Computed values

| Formula | Symmetry | System | Functional | Remark | Result |
|---|---|---|---|---|---|
| orthorhombic lanthanum germanide (LaGe₅) | Immm | neutral vacancy on the germanium sublattice (10-fold site), 24-atom host supercell, Ge-rich regime | HSE06 | doubtful: it includes the strain energy of another functional's geometry | formation enthalpy -0.28 eV |
| rhombohedral platinum telluride (PtTe) | R3̄m | - | LDA | - | density of states N(E) averaged over approximately EF ± 0.4 eV 0.453 states/eV per atom |
| MnFeAs | F-43m | Mg substituting for Mn, 1 in 8 | r2SCAN | doubtful | density of states N(E) averaged over approximately EF ± 0.4 eV 0.471 states/eV per atom; spin polarization near EF 88.33 %; total magnetization of the cell 11.01 μ_B; maximum local spin moment 3.722 μ_B |
| triclinic Au₄Ca₂SO₇ | P1 | middle one of the dopant pairs | r2SCAN | - | pair interaction energy E_int (negative values indicate attraction) -0.123 eV |
| Sc3PdAl3Si2 | P-62m | (10-10) surface, 5.7 Å film | r2SCAN+D3(BJ) | - | γ_surf 1.76 J/m2 |
| trigonal BaMg₂SbBi | P3m1 | tellurium substitutional on antimony, substituted fraction x = 1/9 | HSE06 | - | theoretical largest gap near EF 1.267 eV; theoretical E_gap (HOMO-LUMO) 0.000 eV |
| hexagonal La-Cu-Ga compound La₂Cu₃Ga₆ (101̄0) surface | P6̄2m | slab thickness = 13.1 Å | HISS | - | density of states N(E) averaged over approximately EF ± 0.2 eV 0.426 states/eV per atom |
| tetragonal strontium manganese phosphide (SrMnP) | P4/nmm | neutral vacancy on the strontium sublattice, 24-atom supercell, elemental reference states | MACE-MPA-0 (machine-learned potential) | - | formation enthalpy 1.95 eV |
| orthorhombic Ba-Mg-Au compound Ba₃Mg₄Au₄ | Immm | neutral vacancy on the barium sublattice (14-fold site), supercell of 33 atoms | HSE06 | - | density of states N(E) averaged over approximately EF ± 0.4 eV 0.435 states/eV per atom |
| Cd2ZnSeTe2 | I-4m2 | (100) surface, 8.8 Å film | PBEsol | - | CBM depth below vacuum 3.96 eV |
| orthorhombic SnGe₂Si₇ | Imm2 | neutral silicon-on-germanium antisite defect (next to 2 Si and 2 Sn), 50-atom supercell, elemental reference states | HSE06 | doubtful: it includes the strain energy of another functional's geometry | formation enthalpy 0.05 eV |
| tetragonal Ca-Pd-Zn compound Ca₂PdZn₇ | P4̄m2 | neutral palladium-on-zinc antisite defect (site 1 of 5), supercell of 30 atoms | AM05 | doubtful | density of states N(E) averaged over approximately EF ± 0.4 eV 0.404 states/eV per atom |
| monoclinic Pt₂S₃Se | Cm | isolated sheet, 2 layers thick | rVV10 | doubtful | VBM depth below vacuum 6.01 eV |
| monoclinic cesium barium iodide (Cs₂BaI₄) | C2/m | neutral vacancy on the barium sublattice, supercell of 28 atoms | PBEsol+D3(BJ) | - | theoretical largest gap near EF 2.558 eV; theoretical E_gap (HOMO-LUMO) 0.843 eV |
| rhombohedral Ti-Fe-Al compound Ti₃Fe₈Al | R3m | neutral vacancy on the iron sublattice (site 2 of 4), supercell of 36 atoms | PBEsol | doubtful | average displacement of first-nearest-neighbor atoms away from the defect site -0.079 angstrom; largest atomic shift in the host crystal 0.090 angstrom |
| trigonal TaBaSbO₆ | P312 | - | PBEsol | - | theoretical band-gap energy 2.71 eV |
| orthorhombic tantalum tungsten molybdenum selenide (TaWMo₂Se₈) | Imm2 | indium substitutional on molybdenum, substituted fraction x = 1/4 | LDA | doubtful: it includes the strain energy of another functional's geometry | substitution energy 4.14 eV |
| CoPdSb2 | P-3m1 | - | r2SCAN | - | cell parameter a 3.975 angstrom; unit-cell parameter c 5.391 angstrom; density ρ 9.205 g/cc; mean nearest-neighbor separation 2.604 angstrom; avg. distance from Pd to its 8 NNs 2.743 angstrom |
| trigonal Zn-Al compound Zn₂Al₇ (101̄0) surface | P3̄1m | slab thickness = 4.2 Å | HSE06 | - | vacuum work function 4.33 eV |
| monoclinic palladium platinum germanide (Pd₃Pt₃Ge₈) | P2/m | - | MACE-MPA-0 (machine-learned potential) | - | G_VRH 21.07 GPa; polycrystalline Young's modulus (Hill) 59.45 GPa; highest Γ-point phonon frequency of the simulation cell 213.7 cm-1; formation energy referenced to the R3̄m phases of Pt₃Ge₄ and Pd₃Ge₄ -2.192 meV atom⁻¹; Voigt-Reuss-Hill Poisson ratio ν_VRH 0.411; speed of sound (longitudinal, polycrystalline) 3.758 km s⁻¹ |
| monoclinic FePTe (001) surface | P2₁/c | slab thickness = 5.5 Å | LDA | - | vacuum work function 4.66 eV |
| cubic francium palladium bromide (Fr₂PdBr₆) | Fm3̄m | - | PBEsol | - | volume 34.3 Å³ per atom |
| tetragonal Ti-Ir-Rh compound Ti₄IrRh (101) surface | P4/mmm | slab thickness = 8.7 Å | HSEsol+SOC | - | vacuum work function 3.37 eV |
| orthorhombic ytterbium platinum germanide (YbPtGe) | Pnma | - | r2SCAN | - | volume 19.1 Å³ per atom |